Calculated properties

When NaSr5Mn6O18 (P63/mcm) is calculated with r²SCAN, the total magnetic moment per atom is 0.00 μB/atom.
When a neutral nitrogen vacancy in TaRe4N3 (P-6m2) is calculated with r²SCAN, the change in net magnetic moment per vacancy is 0.00 Bohr magnetons.
When the (100) surface of α-RhBi2 is calculated with r2SCAN+rVV10, the E_surf is 0.96 J m-2.
We ran r²SCAN on V36Au12C25 (C2/m) and found that its V/N is 11.3 Å³/atom.
When chalcopyrite ZnSiSb2 is calculated with HSE06, the calculated bandgap is 1.17 eV.
When ZnAl2GeP4 (I-42m) is calculated with HSE06, the V/N is 20.3 Å³/atom.
We ran r2SCAN, harmonic on LaTmO2Te (I4mm) and found that its lowest optical phonon frequency ω_opt(Γ) in r2SCAN (< 0 if imaginary) is 65 cm-1, its highest optical phonon frequency at the Gamma point calculated with r2SCAN without LO/TO splitting is 478 cm-1, its min. cell-doubling phonon freq. (r2SCAN, imaginary as negative) is 18 cm-1, its frequency of the leading phonon instability in r²SCAN (negative, 0 if no mode is unstable) is 0 cm-1, its highest phonon frequency calculated with r2SCAN is 574 cm-1 and its ⟨ω_ph⟩ (r2SCAN) is 231 cm-1.
When ordered MoSe0.5S1.5 (P3m1) is calculated with HSE06+D3, the total magnetic moment per atom is 0.00 μB/atom.
When a neutral zinc vacancy in CaCd2Zn3 (Cmmm) (Zn-rich) is calculated with r²SCAN, the formation enthalpy is 0.58 eV.
When Li5InTe3 (Pnma) is calculated with r2SCAN+rVV10, the ρ_calc is 4.20 g cm⁻³, the E_hull (compound itself excluded from the hull) is 65 meV/atom and the energy of cohesion is 2.99 eV/atom.
When tetracalcium trialuminate (I-43m) is calculated with GW (G0W0@r2SCAN), the calculated bandgap is 6.79 eV.
When HfO2 (phase not stated) is measured, the band gap is 5.8 eV. When hafnium oxide (P6_3/mmc) is calculated with HSE06+D3, the calculated bandgap is 2.55 eV.